First-principles data

1. amorphous form of InGaZnO4, Zn atom (bonded to 5 O; 2.81 Å from the defect) at an O vacancy holding one H (charge -1; as H on metal; the missing O was bonded to 3 In and 1 Zn; nearest metals Zn at 1.7 Å, In at 2.0 Å, In at 2.3 Å, In at 2.3 Å and Zn at 3.0 Å): HSE06 on r2SCAN geometries (remark: such values missed their lab check; a learned potential made the glass; it may ionize in a larger cell; metals trap two of the electrons, and in HSE06 such forms are almost never as stable as charge +1) ⁶⁷Zn quadrupole coupling constant (C_Q) 25.1 MHz